Simulation summary

We ran PET-OMat-S (machine-learned potential) on Ti₂FeIr₂CuGa₂ (I4̄) and found that its bulk modulus is 182 GPa.

When InSc₄N₅ (R3̄m) is calculated with r2SCAN meta-GGA, the calculated band gap is 0.85 eV.

When IrF₃ (R3̄c) is calculated with WC, the hole mass (harmonic mean over directions) is 2.137 m_e.

When Sc4Te3Se (Cmmm) (+2.4% uniaxial strain along [100], other dimensions held) is calculated with TASK, the density of states within about 0.2 eV of the Fermi level is 0.616 states/eV per atom.

We ran HSE06+D3 on Hf₂SnSSe₅ (P3m1) and found that its electron effective mass is 0.43 electron masses.

When NaZnCoH₆ (P312) is calculated with SevenNet-0+D3(BJ) (machine-learned potential), the lowest optical phonon at the zone centre (negative if imaginary) is 41.56 cm⁻¹.

We ran SCAN+rVV10 on Na4NiO4 (C2/m) and found that its magnetic moment is 0.22 μB per atom.

When WFe₂Pt (I4̄m2) is calculated with r2SCAN meta-GGA, the density of states within about 0.2 eV of the Fermi level is 0.595 states/eV per atom, the mean Fermi velocity is 3.303 10⁵ m/s, the spin polarisation near the Fermi level is -22.76 % and the largest spin moment on one atom is 2.612 μB.

We ran DFT (PBEsol) on HfPdNiGa (F4̄3m) (remark: without LO-TO splitting) and found that its highest zone-center phonon is 168 cm⁻¹.

We ran DFT-LDA on a 2D form of Sn₂PtS₆ and found that its electron affinity is 5.11 eV.

When Co7AgCuSn3 (Imm2) is calculated with DFT (PBEsol), the volume is 13.2 Å³ per atom.

We ran DFT (PBEsol) on Nb₃CrN₄ (R3̄m) and found that its spin polarisation near the Fermi level is 4.08 %.